Task: estimate the HSE06 result for RuCo₂IrRh₂Al₆ (Pmm2, orthorhombic) (Pmm2 chemical order, 50% hetero-pairs) (remark: doubtful: it includes the strain energy of another functional's geometry).
Answer: total energy with respect to the Pmm2 configuration with 33% unlike-atom pairs -4.375 meV per atom

Task: estimate the r2SCAN result for PtSi₄ (Ccce, orthorhombic) (pressurized to 2.5 GPa).
Answer: DOS near E_F (about ±0.2 eV) 0.086 states/eV per atom

Q: What does HSE12s give for AuCd4 (I4/mmm) (remark: doubtful: it relaxed to a cell whose proportions differ from the given one's by over 8%)?
A: The calculated bandgap is 0.00 eV.

Q: What does LDA give for CrRh₂Se₄ (C2/m, monoclinic) (↑↑↓ spin order)?
A: The maximum site-projected spin moment is 2.361 Bohr magnetons.

Task: estimate the r2SCAN result for Y₃MnAl₃Sn₂ (P6̄2m, hexagonal).
Answer: theoretical density 5.365 g/cm³, average nearest-neighbour interatomic distance 2.820 Å, a-axis lattice constant 7.235 Å, c 4.370 Å and average Sn-site bond length (9 nearest neighbors) 3.035 Å

Task: estimate the TM result for LaFe₃O₄ (Pm3̄n, cubic).
Answer: DOS near E_F (about ±0.4 eV) 0.794 states/eV per atom, spin polarization near the Fermi level -53.24 % and maximum site-projected spin moment 3.000 Bohr magnetons

Q: What does optB88-vdW give for ZrPtS₄ (P2/m, monoclinic) (+0.5% uniaxial deformation along [001]) (remark: doubtful)?
A: The hole effective mass m_h* harmonically averaged over directions is 0.659 m_e.

Q: What does LC-ωPBE give for C₁₁H₂₄Cl₆Ga₂Te₂ (P1̄, triclinic)?
A: The calculated E_g^dir is 10.26 eV.